* an O vacancy with added H and F near the interface of nitrided SiO2 on the polar faces of 4H-SiC, 0.9 Å into the amorphous SiO2 from interface 1, the Si face, (0001), of 4H-SiC against nitrided SiO2: HSE06 (remark: one site in one model) net spin magnetic moment in charge state 0 0.00 μB